First-principles data

With SevenNet-0 (machine-learned potential), we obtain for Y2In2SeS5 (P1) a B0 of 66 GPa.
With DFT-PBEsol, we obtain for In4P3Sb (I-42m) a B0 of 60 GPa.
Calculations on RbCaIrH6 (F-43m) with MACE-MPA-0 (machine-learned potential) yield a B0 of 41 GPa.
With PET-OMAD-S (machine-learned potential), we obtain for NbVMo2 (F-43m) a B0 of 208 GPa.
With SevenNet-0 (machine-learned potential), we obtain for YRhTe (F-43m) a B0 of 109 GPa.
Calculations on Ga2CS (I-42d) with PET-OMat-S+D3(BJ) (machine-learned potential) yield a B0 of 106 GPa.
With PET-OMAD-S (machine-learned potential), we obtain for TaCu2Al (P4/mmm) a B0 of 150 GPa.
Calculations on Mg3Cu3In (R-3m) with PET-OMat-S (machine-learned potential) yield a B0 of 60 GPa.
With PET-OMat-S (machine-learned potential), we obtain for TiCoIrAl (Pmmm) a B0 of 187 GPa.
Calculations on LiHfIrGe (F-43m) with PET-OMat-S (machine-learned potential) yield a B0 of 153 GPa.
With DFT-HSE06, we obtain for Mg6In2C (P4/mmm) a B0 of 52 GPa.
Calculations on WPd6Zn (P4/mmm) with DFT-PBEsol yield a B0 of 212 GPa.